DFT results

Task: estimate the r²SCAN result for an O atom (neighbours Ga at 1.80 Å (which has 4 O), Ga at 1.84 Å (3 O); 3.79 Å from the defect) at an O vacancy holding one H (charge -1; as H on metal; the missing O was bonded to 3 Ga; nearest metals Ga at 1.9 Å, Ga at 2.0 Å, Ga at 2.5 Å, Ga at 2.9 Å and Zn at 3.0 Å) in amorphous Ga-Zn-O with Ga:Zn = 5:1 (remark: such values missed their lab check; a learned potential made the glass; metals trap two of the electrons; includes a lasting rearrangement of the glass).
Answer: C_Q (e²qQ/h) of ¹⁷O 5.24 MHz and EFG tensor asymmetry 0.85

Q: What does LAK on r²SCAN geometries give for an O atom (bonded to 1 In and 3 Zn at 2.01 to 2.13 Å) in amorphous In-Zn-O with In:Zn = 1:2 (defect-free, quenched sample 7) (remark: such values missed their lab check; a learned potential made the glass)?
A: The C_Q (e²qQ/h) of ¹⁷O is -1.52 MHz.

Task: estimate the HSE06 on r²SCAN geometries result for an O atom (bonded to 1 In and 2 Ga; 3.13 Å from the defect) at interstitial H (charge +1; as a hydroxyl; nearest metals Ga at 2.5 Å, In at 2.6 Å, Ga at 2.6 Å, In at 2.6 Å and Ga at 2.7 Å) in amorphous In-Ga-O with In:Ga = 1:5 (remark: such values missed their lab check; a learned potential made the glass).
Answer: C_Q (e²qQ/h) of ¹⁷O 4.84 MHz

Task: estimate the LAK on r²SCAN geometries result for an O atom (bonded to 2 In and 1 Ga at 1.83 to 2.18 Å) in amorphous In-Ga-O with In:Ga = 1:2 (defect-free, quenched sample 7) (remark: such values missed their lab check; a learned potential made the glass).
Answer: C_Q (e²qQ/h) of ¹⁷O 5.21 MHz

Q: What does r²SCAN give for an O atom (bonded to 2 In and 2 Ga; to 1 In and 2 Ga without the defect; 3.42 Å from the defect) at an O vacancy (charge 0; the missing O was bonded to 2 Ga and 1 Zn; nearest metals Ga at 0.9 Å, Ga at 2.0 Å, Zn at 2.2 Å, Zn at 2.9 Å and Ga at 3.2 Å) in amorphous phase of In-Ga-Zn-O with 2:3:1 cation stoichiometry (remark: such values missed their lab check; a learned potential made the glass; includes a lasting rearrangement of the glass; the sign means little, as η is near 1)?
A: The C_Q (e²qQ/h) of ¹⁷O is -2.37 MHz and the EFG tensor asymmetry is 0.95.

Task: estimate the HSE06 on r²SCAN geometries result for an O atom (neighbours Ga at 1.90 Å (which has 4 O), Ga at 1.90 Å (4 O), Ga at 2.01 Å (5 O), Zn at 2.22 Å (5 O); 2.72 Å from the defect) at an O vacancy (charge +2; the missing O was bonded to 2 Ga and 1 Zn; nearest metals Zn at 2.4 Å, Ga at 2.5 Å, Ga at 2.8 Å, Ga at 2.9 Å and Zn at 3.3 Å) in amorphous Ga-Zn oxide (Ga:Zn = 2:1) (remark: such values missed their lab check; a learned potential made the glass).
Answer: C_Q (e²qQ/h) of ¹⁷O 4.61 MHz and EFG tensor asymmetry 0.40